First-principles data

When Fe0.6Ni0.4 (alloy, Fm-3m) is measured, the ordered moment is 2.44 μB (polycrystal, for Fe, 298 K, disordered, neutron scattering). When Fe0.6Ni0.4 (alloy, L1_0, P4/mmm) is measured, the saturation magnetisation is 1.847 T (film, partially ordered, alternate monolayer deposition). r2SCAN gives Fe3Ni2 (space group P4/mmm) a largest atomic moment of 2.94 μB, a magnetisation of 2.01 T, a size of the spin polarisation at Fermi level of 59 % and a lead of parallel spins over the best other order of 24 meV per magnetic atom.
HSE06 predicts that KLuZnSe3 (space group Cmcm) has a calculated least direct gap of 3.13 eV and a calculated band gap with spin-orbit coupling of 3.02 eV.